Simulation summary

When BSb [F-43m] is calculated with PBEsol, the largest normal-mode wavenumber at the simulation cell's Brillouin-zone center is 629.8 cm^-1.